Task: estimate the hybrid DFT (HSE06) result for Cu2SiSe3 (Cc, monoclinic).
Answer: calculated energy gap 1.40 eV

Task: estimate the r2SCAN, against HSE06's band edges result for aluminum-site scandium (Sc_{Al}) in Al2CO (aluminum monoxycarbide) (R-3m, rhombohedral).
Answer: acceptor energy level EA measured from the top of the valence band 1.64 eV and depth ΔE of the deepest defect level from the closer of Ec and Ev 0.12 eV

Task: estimate the r2SCAN+rVV10 result for Ag2MgSnSeS3 (Cm).
Answer: compression modulus 57 GPa

Q: What does DFT (r2SCAN) give for the (21-32) surface of PrPd3Zn2 (P6/mmm)?
A: The workfunction is 3.99 eV.

Task: estimate the DFT (r2SCAN) result for Ba2AgScO4 (P4/mmm, tetragonal).
Answer: density 5.71 g cm⁻³, E_hull (compound itself excluded from the hull) -12 meV atom⁻¹ and cohesive energy of the solid 5.51 eV/atom

Task: estimate the rev-vdW-DF2 result for AgBi3 (Imm2).
Answer: density 10.53 g cm⁻³, E_hull (compound itself excluded from the hull) 122 meV atom⁻¹ and density of states at the Fermi level 0.49 per eV per atom

Q: What does DFT (r2SCAN) give for Sr24FeIr7O48 (P-1, triclinic)?
A: The volume per atom is 14.0 Å^3/atom.

Task: estimate the r2SCAN+rVV10 result for ordered ZnTe0.8Se0.2 (Imm2, orthorhombic).
Answer: calculated direct band gap 1.60 eV